According to ωB97M(2) with measured sublimation enthalpies, the reaction Ni(iPr-dad)2(g) + 9 HCHO(g) → Ni(s) + 7 CH3CCH(g) + 4 HCN(g) + 9 H2O(g) (iPr-dad: 1,4-diisopropyl-1,4-diazabutadiene) (remark: the same calculation in ωB97M-V missed its lab check) has a ΔrH(298 K) of 7.13 eV.
At the ωB97M-V with measured sublimation enthalpies and rev-vdW-DF2's formation energy of the solid level, the reaction Ti(C6H6)2(g) + 2/3 Si3H8(g) → TiSi2(s) + C6H6(g) + 3 C2H2(g) + 8/3 H2(g) (remark: this method missed its lab check) shows a ΔrH(298 K) of 3.49 eV.
At the CCSD(T) with measured sublimation enthalpies and rev-vdW-DF2's formation energy of the solid level, the reaction Ni(dmap)2(g) + Al(CH3CH(CH2)CH3)3(g) → NiAl(s) + 2 CH3N(CH3)CH2C(CH3)O(g) + 3 CH3C(CH2)CH3(g) + 5/2 H2(g) (dmap: 1-dimethylamino-2-propoxide) shows a ΔrH(298 K) of 2.04 eV.
According to ωB97M(2) with measured sublimation enthalpies and rev-vdW-DF2's formation energy of the solid, Ti5Si3 deposition via 5 Ti(C6H6)2(g) + 6 SiH3Cl(g) → Ti5Si3(s) + 10 C6H6(g) + 3 SiH2Cl2(g) + 6 H2(g) (remark: the same calculation in ωB97M-V missed its lab check) has a ΔrH(298 K) of -7.10 eV.
According to CCSD(T) with measured sublimation enthalpies, the reaction Pt(CH2CHCH2)2(g) + 2 CH3CH2I(g) + H2(g) → Pt(s) + 5 C2H4(g) + 2 HI(g) has a ΔrH(298 K) of 1.10 eV.
According to ωB97M-V with measured sublimation enthalpies, the reaction Mo(CH2CHCH2)Cp(CO)2(g) + 7 N2H4(g) → Mo(s) + CH3CHCH2(g) + 5 HCN(g) + 2 CO(g) + 9 NH3(g) (remark: this method missed its lab check) has a ΔrH(298 K) of -4.76 eV.
At the ωB97M-V with measured sublimation enthalpies and rev-vdW-DF2's formation energy of the solid level, the reaction Co(iPr-dad)2(g) + 2/3 Si3H8(g) → CoSi2(s) + 2 iPr-dad(g) + 8/3 H2(g) (iPr-dad: 1,4-diisopropyl-1,4-diazabutadiene) (remark: this method missed its lab check) shows a ΔrH(298 K) of -1.52 eV.
At the CCSD(T) with measured sublimation enthalpies and rev-vdW-DF2's formation energy of the solid level, the reaction 6 [AlH(CH3)2]2(g) + 1/2 [ScBr3]2(g) → Al3Sc(s) + 6 Al(CH3)3(g) + 3 Al(CH3)2Br(g) + 6 H2(g) shows a ΔrH(298 K) of 3.66 eV.
According to ωB97M-V with measured sublimation enthalpies, the reaction Cu(acac)2(g) + HCHO(g) → Cu(s) + 2 CH3CCH(g) + 2 CH2CO(g) + CO(g) + 2 H2O(g) (acac: acetylacetonate) (remark: this method missed its lab check) has a ΔrH(298 K) of 5.11 eV.
At the ωB97M(2) with measured sublimation enthalpies level, the reaction Ru(acac)2(CO)2(g) + 10/3 O3(g) → Ru(s) + 4 CO2(g) + 8 CO(g) + 7 H2(g) (acac: acetylacetonate) (remark: the same calculation in ωB97M-V missed its lab check) shows a ΔrH(298 K) of -19.48 eV.
At the CCSD(T) with measured sublimation enthalpies level, the reaction WCl5(gas) + 5/3 NH3(gas) ⟶ W(solid) + 5/6 N2(gas) + 5 HCl(gas) shows a ΔrH(298 K) of 0.68 eV.
According to CCSD(T) with measured sublimation enthalpies and rev-vdW-DF2's formation energy of the solid, the reaction Sc(N(CH3)2)3(g) + 3 SiH2I2(g) → ScSi(s) + 2 SiHI3(g) + 3 CH3NCH2(g) + 7/2 H2(g) has a ΔrH(298 K) of 2.19 eV.